Task: estimate the HSE06 ΔSCF on r²SCAN+rVV10 geometries result for a surface O atom (bonded to Ga and In, and to Ga of the adsorbate; 0.2 Å below the adsorbate-free surface's top heavy atom) beside reacted GaMe3 (split into C2H6Ga (on O) and CH3 (on Ga)) on bare amorphous InGaZnO4 (coverage 0.86 per nm²) (remark: its lab check passed, but had no case like this; one small patch, and a learned potential made the glass; other products may be lower).
Answer: core-level O 1s binding energy (from the vacuum level of the adsorbate-free surface, calibrated to one measured line) 536.91 eV and core-level O 1s binding-energy shift (relative to the substrate's own line) 0.86 eV

Q: What does HSE06 ΔSCF on r²SCAN+rVV10 geometries give for a surface O atom (bonded to H, and to C of the adsorbate; donating an H bond to O; 1.0 Å above the adsorbate-free surface's top heavy atom) beside reacted HCHO (turned into CH3O2 (with OH from the slab, on Si)) on α-quartz SiO2(0001) with 9.7 geminal silanols per nm² (coverage 0.70 per nm²) (remark: its lab check passed, but had no case like this; other products may be lower)?
A: The core-level O 1s binding energy (from the vacuum level of the adsorbate-free surface, calibrated to one measured line) is 538.50 eV and the core-level O 1s binding-energy shift (relative to the substrate's own line) is 0.52 eV.

Task: estimate the r²SCAN ΔSCF on r²SCAN+rVV10 geometries result for a surface O atom (bonded to 2 Hf, and to Si of the adsorbate; 0.1 Å above the adsorbate-free surface's top heavy atom) beside reacted SiH4 (split into SiH3 (on Hf and O) and H (on Hf)) on bare, unpassivated (001) surface of the monoclinic polymorph of HfO2 (coverage 0.95 per nm²) (remark: its lab check passed, but had no case like this; the surface is metastable, as it has a lower form; other products may be lower).
Answer: core-level O 1s binding energy (from the vacuum level of the adsorbate-free surface, calibrated to one measured line) 537.49 eV, core-level O 1s binding-energy shift (relative to the substrate's own line) 1.44 eV, initial-state part of the O 1s shift (relative to the substrate's own line) 0.75 eV and final-state (screening) part of the O 1s shift (relative to the substrate's own line) 0.69 eV

Task: estimate the RPBE ΔSCF on r²SCAN+rVV10 geometries result for a surface O atom (bonded to 3 Ru, and to Hf of the adsorbate; 0.1 Å above the adsorbate-free surface's top heavy atom) beside intact adsorbed Hf(OMe)4 on (2×2)-O_hcp/Ru(0001) at θ_O = 0.25 (coverage 0.99 per nm²) (remark: its lab check passed, but had no case like this).
Answer: core-level O 1s binding energy (from the Fermi level, calibrated to one measured line) 530.52 eV

Task: estimate the r²SCAN ΔSCF on r²SCAN+rVV10 geometries result for a surface O atom (bonded to 2 Al, and to Si of the adsorbate; 0.1 Å above the adsorbate-free surface's top heavy atom) beside the adsorbed product of the step SiMe2(NMe2)2 → SiMe2(NMe2)* + NMe2* on bare alpha-Al2O3 (0001) (coverage 0.73 per nm²) (remark: its lab check passed, but had no case like this; the product may have lower forms).
Answer: core-level O 1s binding energy (from the vacuum level of the adsorbate-free surface, calibrated to one measured line) 537.01 eV, core-level O 1s binding-energy shift (relative to the substrate's own line) 1.67 eV, initial-state part of the O 1s shift (relative to the substrate's own line) 1.54 eV and final-state (screening) part of the O 1s shift (relative to the substrate's own line) 0.13 eV